Calculated properties

[rev-vdW-DF2] reaction Mo((CH3)3CNH)((CH3)3CN)(NH2)* → Mo((CH3)3CN)2(NH2)* + H* on Mo/N-terminated β-Mo2N(001) (remark: this method puts whole depositions too far uphill; the program warned about an electronic state): ΔE_rxn (species adsorbed separately) = -0.29 eV
[HSE06] alpha-quartz GeO2 in P3121, trigonal, substitutional F on the O site next to a Ge vacancy (FO–VGe), lowest-energy configuration for each charge state (remark: not checked against measurements): V_rel (q = -1, EF = VBM) = -13.6 Å^3, defect relaxation volume in charge state -1 at EF = E_CBM = -22.6 Å^3, rate of change of the formation energy with equibiaxial tensile strain in (001), charge -1, Fermi level at the top of the valence band = 92 meV/%, strain sensitivity of the defect formation energy under [100] uniaxial tensile stress, signed minimum over orientations (q = -1, Fermi level at VBM) = -24 meV/%, max ∂E_form/∂ε for [100] uniaxial stress, tension positive, maximum taken over orientations, charge state q = -1, εF = VBM = 116 meV/%